SrMnO3 [R-3c]
functional: DFT (r2SCAN)
remark: not the ground state
largest on-site spin moment: 2.578 Bohr magnetons
measured: SrMnO3 (cubic perovskite, Pm-3m): ordered moment = 2.6 μB (for Mn)

Rb2CuNiCl6 [P-3m1], +2% biaxial strain in the (0001) plane
functional: PBEsol+SOC
largest on-site spin moment: 1.451 Bohr magnetons
maximum absolute m_orb over all atomic sites: 0.149 Bohr magnetons

Ag3NpO4 [Fmmm, #69]
functional: hybrid DFT (HSE06)
largest on-site spin moment: 1.750 Bohr magnetons

Na3RuF7 [Cm, #8], with the lattice vectors of Ag3RuF7
functional: DFT-PBEsol
largest on-site spin moment: 1.255 Bohr magnetons